Relaxed structures from a DFT study of the reaction H2(g) + C2H5* → H* + C2H6(g) (exchange with a surface group; the molecule's H atom bonds to the surface group's C atom, and the rest of the molecule stays on the surface) at a surface Al atom on otherwise clean AlN(10-10)

They can include metastable forms and reference structures, such as a clean host or a free molecule. Learned potentials proposed many of the starting structures, and made any amorphous part.

A slab (Al48C2H24N48), relaxed in r2SCAN+rVV10 with the first 48 atoms held:
122
Lattice="12.4152 0 0 0 9.9456 0 0 0 25" pbc="T T F"
H 0 4.48 6
H 3.104 4.48 6
H 6.208 4.48 6
H 9.311 4.48 6
H 0 9.453 6
H 3.104 9.453 6
H 6.208 9.453 6
H 9.311 9.453 6
H 0 2.213 6.542
H 3.104 2.213 6.542
H 6.208 2.213 6.542
H 9.311 2.213 6.542
H 0 7.186 6.542
H 3.104 7.186 6.542
H 6.208 7.186 6.542
H 9.311 7.186 6.542
Al 0 0 7.501
Al 3.104 0 7.501
Al 6.208 0 7.501
Al 9.311 0 7.501
N 0 1.898 7.501
N 3.104 1.898 7.501
N 6.208 1.898 7.501
N 9.311 1.898 7.501
Al 0 4.973 7.501
Al 3.104 4.973 7.501
Al 6.208 4.973 7.501
Al 9.311 4.973 7.501
N 0 6.871 7.501
N 3.104 6.871 7.501
N 6.208 6.871 7.501
N 9.311 6.871 7.501
Al 1.552 2.486 8.397
Al 4.656 2.486 8.397
Al 7.76 2.486 8.397
Al 10.863 2.486 8.397
N 1.552 4.385 8.397
N 4.656 4.385 8.397
N 7.76 4.385 8.397
N 10.863 4.385 8.397
Al 1.552 7.459 8.397
Al 4.656 7.459 8.397
Al 7.76 7.459 8.397
Al 10.863 7.459 8.397
N 1.552 9.357 8.397
N 4.656 9.357 8.397
N 7.76 9.357 8.397
N 10.863 9.357 8.397
N 1.557 1.881 10.177
N 4.658 1.876 10.171
N 7.753 1.883 10.183
N 10.865 1.88 10.187
Al 1.55 4.931 10.194
Al 4.657 4.939 10.185
Al 7.759 4.93 10.196
Al 10.863 4.933 10.201
N 1.551 6.843 10.177
N 4.657 6.848 10.177
N 7.759 6.843 10.177
N 10.863 6.846 10.178
Al 1.55 9.92 10.193
Al 4.656 9.919 10.191
Al 7.761 9.921 10.193
Al 10.863 9.916 10.197
Al -0.001 7.457 11.045
Al 3.101 7.461 11.032
Al 6.211 7.461 11.035
Al 9.311 7.452 11.045
Al 0.012 2.478 11.062
Al 3.119 2.468 11.071
Al 6.19 2.468 11.085
Al 9.304 2.482 11.059
N 0.002 4.364 11.092
N 3.117 4.363 11.082
N 6.195 4.364 11.091
N 9.307 4.368 11.096
N 0 9.342 11.088
N 3.102 9.339 11.074
N 6.212 9.341 11.082
N 9.309 9.338 11.087
N 0.016 1.859 12.908
N 3.111 1.874 12.861
N 6.194 1.876 12.893
N 9.309 1.858 12.889
Al 3.062 4.92 12.896
Al 6.253 4.918 12.908
N -0.001 6.822 12.877
N 3.108 6.815 12.869
N 6.208 6.819 12.878
N 9.306 6.826 12.884
Al 3.096 9.925 12.934
Al 6.208 9.928 12.942
Al 0.003 4.919 12.963
Al 9.305 4.92 12.971
Al 0.003 9.902 12.964
Al 9.315 9.904 12.952
Al 10.867 2.593 13.526
Al 1.554 7.561 13.513
Al 4.654 7.597 13.469
Al 7.757 7.578 13.52
Al 10.863 7.564 13.521
Al 1.585 2.577 13.591
Al 7.747 2.567 13.588
N 1.56 4.349 13.731
N 4.655 4.341 13.719
N 7.752 4.338 13.747
N 10.863 4.343 13.735
N 1.559 9.306 13.715
N 4.652 9.329 13.689
N 7.756 9.328 13.735
N 10.862 9.313 13.728
Al 4.641 2.412 13.845
H 4.648 4.623 14.7
H 7.748 1.207 15.224
H 2.397 1.047 15.525
H 7.739 1.905 15.549
C 4.358 2.002 15.766
H 2.321 2.832 15.798
H 4.83 1.055 16.041
C 2.85 1.896 16.059
H 4.793 2.769 16.421
H 2.608 1.734 17.114

A slab (Al48C2H24N48), relaxed in r2SCAN+rVV10 with the first 48 atoms held:
122
Lattice="12.4152 0 0 0 9.9456 0 0 0 25" pbc="T T F"
H 0 4.48 6
H 3.104 4.48 6
H 6.208 4.48 6
H 9.311 4.48 6
H 0 9.453 6
H 3.104 9.453 6
H 6.208 9.453 6
H 9.311 9.453 6
H 0 2.213 6.542
H 3.104 2.213 6.542
H 6.208 2.213 6.542
H 9.311 2.213 6.542
H 0 7.186 6.542
H 3.104 7.186 6.542
H 6.208 7.186 6.542
H 9.311 7.186 6.542
Al 0 0 7.501
Al 3.104 0 7.501
Al 6.208 0 7.501
Al 9.311 0 7.501
N 0 1.898 7.501
N 3.104 1.898 7.501
N 6.208 1.898 7.501
N 9.311 1.898 7.501
Al 0 4.973 7.501
Al 3.104 4.973 7.501
Al 6.208 4.973 7.501
Al 9.311 4.973 7.501
N 0 6.871 7.501
N 3.104 6.871 7.501
N 6.208 6.871 7.501
N 9.311 6.871 7.501
Al 1.552 2.486 8.397
Al 4.656 2.486 8.397
Al 7.76 2.486 8.397
Al 10.863 2.486 8.397
N 1.552 4.385 8.397
N 4.656 4.385 8.397
N 7.76 4.385 8.397
N 10.863 4.385 8.397
Al 1.552 7.459 8.397
Al 4.656 7.459 8.397
Al 7.76 7.459 8.397
Al 10.863 7.459 8.397
N 1.552 9.357 8.397
N 4.656 9.357 8.397
N 7.76 9.357 8.397
N 10.863 9.357 8.397
N 1.559 1.882 10.18
N 4.659 1.875 10.171
N 7.753 1.882 10.18
N 10.861 1.879 10.182
Al 1.552 4.931 10.195
Al 4.657 4.939 10.187
Al 7.759 4.931 10.195
Al 10.862 4.935 10.201
N 1.552 6.843 10.178
N 4.656 6.849 10.178
N 7.759 6.842 10.178
N 10.863 6.846 10.179
Al 1.551 9.919 10.194
Al 4.656 9.917 10.193
Al 7.76 9.921 10.193
Al 10.863 9.914 10.196
Al 0.004 2.48 11.049
Al 0 7.455 11.046
Al 3.101 7.463 11.037
Al 6.211 7.46 11.037
Al 9.311 7.452 11.046
Al 3.125 2.467 11.072
Al 6.192 2.469 11.082
Al 9.302 2.482 11.056
N 0.003 4.366 11.094
N 3.117 4.363 11.089
N 6.195 4.364 11.089
N 9.308 4.368 11.095
N 0 9.34 11.087
N 3.102 9.341 11.08
N 6.212 9.339 11.081
N 9.309 9.337 11.086
N 0.003 1.857 12.886
N 3.118 1.874 12.875
N 6.196 1.877 12.882
N 9.307 1.858 12.883
Al 3.067 4.92 12.906
Al 6.252 4.916 12.908
N 0.002 6.824 12.883
N 3.105 6.816 12.878
N 6.209 6.818 12.879
N 9.306 6.826 12.885
Al 3.099 9.927 12.948
Al 6.209 9.93 12.94
Al 9.314 9.905 12.949
Al 0 4.922 12.968
Al 9.303 4.919 12.971
Al 0 9.902 12.96
Al 1.569 2.582 13.527
Al 10.861 2.593 13.521
Al 1.554 7.572 13.52
Al 4.656 7.596 13.476
Al 7.757 7.578 13.522
Al 10.862 7.565 13.523
Al 7.745 2.565 13.587
N 1.56 4.339 13.738
N 4.657 4.341 13.721
N 7.752 4.336 13.746
N 10.862 4.343 13.735
N 1.555 9.318 13.721
N 4.656 9.328 13.69
N 7.756 9.329 13.733
N 10.861 9.315 13.726
Al 4.654 2.412 13.864
H 4.663 4.628 14.702
H 7.785 1.207 15.214
H 7.782 1.906 15.54
C 4.642 1.986 15.797
H 5.31 1.132 15.963
H 3.655 1.586 16.071
H 5.968 3.589 16.502
H 4.257 3.934 16.716
C 5.004 3.132 16.752
H 5.062 2.816 17.798

A slab (Al48C2H24N48), relaxed in r2SCAN+rVV10 with the first 48 atoms held:
122
Lattice="12.4152 0 0 0 9.9456 0 0 0 25" pbc="T T F"
H 0 4.48 6
H 3.104 4.48 6
H 6.208 4.48 6
H 9.311 4.48 6
H 0 9.453 6
H 3.104 9.453 6
H 6.208 9.453 6
H 9.311 9.453 6
H 0 2.213 6.542
H 3.104 2.213 6.542
H 6.208 2.213 6.542
H 9.311 2.213 6.542
H 0 7.186 6.542
H 3.104 7.186 6.542
H 6.208 7.186 6.542
H 9.311 7.186 6.542
Al 0 0 7.501
Al 3.104 0 7.501
Al 6.208 0 7.501
Al 9.311 0 7.501
N 0 1.898 7.501
N 3.104 1.898 7.501
N 6.208 1.898 7.501
N 9.311 1.898 7.501
Al 0 4.973 7.501
Al 3.104 4.973 7.501
Al 6.208 4.973 7.501
Al 9.311 4.973 7.501
N 0 6.871 7.501
N 3.104 6.871 7.501
N 6.208 6.871 7.501
N 9.311 6.871 7.501
Al 1.552 2.486 8.397
Al 4.656 2.486 8.397
Al 7.76 2.486 8.397
Al 10.863 2.486 8.397
N 1.552 4.385 8.397
N 4.656 4.385 8.397
N 7.76 4.385 8.397
N 10.863 4.385 8.397
Al 1.552 7.459 8.397
Al 4.656 7.459 8.397
Al 7.76 7.459 8.397
Al 10.863 7.459 8.397
N 1.552 9.357 8.397
N 4.656 9.357 8.397
N 7.76 9.357 8.397
N 10.863 9.357 8.397
N 1.559 1.883 10.181
N 4.659 1.875 10.172
N 7.752 1.883 10.18
N 10.861 1.879 10.182
Al 1.552 4.931 10.195
Al 4.657 4.939 10.187
Al 7.759 4.93 10.195
Al 10.862 4.934 10.201
N 1.552 6.843 10.178
N 4.656 6.848 10.178
N 7.76 6.842 10.177
N 10.863 6.847 10.179
Al 1.55 9.92 10.193
Al 4.656 9.917 10.193
Al 7.761 9.921 10.191
Al 10.863 9.914 10.197
Al 0.004 2.48 11.049
Al 0 7.456 11.046
Al 3.1 7.463 11.035
Al 6.212 7.46 11.035
Al 9.311 7.452 11.045
Al 3.126 2.467 11.075
Al 6.192 2.468 11.085
Al 9.301 2.482 11.058
N 0.003 4.366 11.094
N 3.116 4.362 11.088
N 6.196 4.364 11.089
N 9.308 4.369 11.095
N 0 9.34 11.088
N 3.1 9.342 11.078
N 6.213 9.339 11.077
N 9.309 9.338 11.086
N 0.003 1.857 12.887
N 3.119 1.873 12.883
N 6.196 1.874 12.884
N 9.306 1.858 12.886
Al 3.066 4.921 12.904
Al 6.253 4.916 12.908
N 0.002 6.824 12.883
N 3.105 6.817 12.876
N 6.21 6.818 12.877
N 9.306 6.825 12.884
Al 3.097 9.926 12.944
Al 6.211 9.928 12.934
Al 9.315 9.904 12.949
Al -0.001 4.923 12.968
Al 9.303 4.919 12.971
Al 0 9.902 12.961
Al 1.569 2.584 13.53
Al 10.861 2.593 13.522
Al 1.554 7.571 13.52
Al 4.657 7.595 13.471
Al 7.757 7.577 13.521
Al 10.862 7.565 13.524
Al 7.744 2.564 13.593
N 1.559 4.342 13.737
N 4.656 4.344 13.716
N 7.752 4.335 13.745
N 10.862 4.343 13.734
N 1.556 9.317 13.723
N 4.657 9.328 13.677
N 7.756 9.328 13.732
N 10.861 9.314 13.726
Al 4.659 2.41 13.871
H 4.655 4.625 14.698
H 7.771 1.183 15.2
H 7.758 1.879 15.533
C 4.644 2.206 15.839
H 3.751 2.763 16.171
H 5.474 2.835 16.203
H 3.826 0.238 16.282
H 5.566 0.279 16.286
C 4.68 0.857 16.561
H 4.677 0.97 17.65

A slab (Al48H18N48), relaxed in r2SCAN+rVV10 with the first 48 atoms held:
114
Lattice="12.4152 0 0 0 9.9456 0 0 0 25" pbc="T T F"
H 0 4.48 6
H 3.104 4.48 6
H 6.208 4.48 6
H 9.311 4.48 6
H 0 9.453 6
H 3.104 9.453 6
H 6.208 9.453 6
H 9.311 9.453 6
H 0 2.213 6.542
H 3.104 2.213 6.542
H 6.208 2.213 6.542
H 9.311 2.213 6.542
H 0 7.186 6.542
H 3.104 7.186 6.542
H 6.208 7.186 6.542
H 9.311 7.186 6.542
Al 0 0 7.501
Al 3.104 0 7.501
Al 6.208 0 7.501
Al 9.311 0 7.501
N 0 1.898 7.501
N 3.104 1.898 7.501
N 6.208 1.898 7.501
N 9.311 1.898 7.501
Al 0 4.973 7.501
Al 3.104 4.973 7.501
Al 6.208 4.973 7.501
Al 9.311 4.973 7.501
N 0 6.871 7.501
N 3.104 6.871 7.501
N 6.208 6.871 7.501
N 9.311 6.871 7.501
Al 1.552 2.486 8.397
Al 4.656 2.486 8.397
Al 7.76 2.486 8.397
Al 10.863 2.486 8.397
N 1.552 4.385 8.397
N 4.656 4.385 8.397
N 7.76 4.385 8.397
N 10.863 4.385 8.397
Al 1.552 7.459 8.397
Al 4.656 7.459 8.397
Al 7.76 7.459 8.397
Al 10.863 7.459 8.397
N 1.552 9.357 8.397
N 4.656 9.357 8.397
N 7.76 9.357 8.397
N 10.863 9.357 8.397
N 1.558 1.882 10.181
N 4.657 1.874 10.17
N 7.753 1.882 10.18
N 10.863 1.878 10.182
Al 1.552 4.931 10.195
Al 4.656 4.941 10.186
Al 7.759 4.933 10.196
Al 10.863 4.936 10.2
N 1.552 6.843 10.178
N 4.655 6.849 10.178
N 7.759 6.843 10.179
N 10.863 6.846 10.18
Al 1.551 9.918 10.195
Al 4.656 9.915 10.194
Al 7.761 9.918 10.194
Al 10.863 9.912 10.197
Al -0.001 7.455 11.047
Al 3.1 7.463 11.038
Al 6.211 7.463 11.038
Al 9.312 7.455 11.047
Al 0.005 2.48 11.051
Al 3.123 2.467 11.073
Al 6.188 2.468 11.074
Al 9.306 2.481 11.052
N 0.004 4.366 11.093
N 3.118 4.362 11.089
N 6.194 4.363 11.09
N 9.307 4.367 11.093
N -0.001 9.339 11.085
N 3.101 9.341 11.079
N 6.212 9.341 11.08
N 9.311 9.339 11.085
N 0.002 1.854 12.887
N 3.118 1.872 12.877
N 6.194 1.874 12.879
N 9.308 1.856 12.887
Al 3.065 4.92 12.907
Al 6.246 4.921 12.907
N 0.002 6.823 12.883
N 3.106 6.815 12.879
N 6.206 6.816 12.879
N 9.309 6.823 12.883
Al 3.099 9.923 12.949
Al 6.214 9.925 12.949
Al 0 4.921 12.968
Al 9.311 4.922 12.967
Al -0.001 9.899 12.958
Al 9.311 9.901 12.958
Al 1.568 2.578 13.533
Al 7.744 2.581 13.534
Al 10.864 2.592 13.528
Al 1.554 7.571 13.521
Al 4.656 7.597 13.479
Al 7.758 7.572 13.522
Al 10.863 7.564 13.526
N 1.558 4.335 13.736
N 4.656 4.338 13.724
N 7.753 4.338 13.735
N 10.863 4.341 13.733
N 1.554 9.316 13.718
N 4.657 9.329 13.686
N 7.758 9.318 13.719
N 10.863 9.313 13.724
Al 4.654 2.412 13.851
H 4.655 4.608 14.709
H 4.649 2.091 15.412
